At the RPBE//rev-vdW-DF2 level, H* transfer to an acac ligand of Ru(acac)2* giving Ru(acac)* + Hacac* on Ru(10-11) (Hacac: acetylacetone (enol), acac: acetylacetonate) (remark: this method puts whole depositions too far uphill; close to its periodic image, so may depend on the cell's size) shows a reaction energy relative to isolated adsorbed species, without coadsorbate interactions of -0.05 eV.
At the rev-vdW-DF2 level, the reaction C2H5* → C2H4* + H* on Mo(321) (remark: not checked against measurements) shows a reaction energy relative to isolated adsorbed species, without coadsorbate interactions of -0.42 eV.